Computed values

According to DFT-PBEsol, BaSiCl₅F [No. 107] (remark: doubtful: the cell and its end members may not have kept one structure) has a mixing energy relative to BaSiF₆ and BaSiCl₆ in the Fm3̄m structure of -5.012 meV/atom.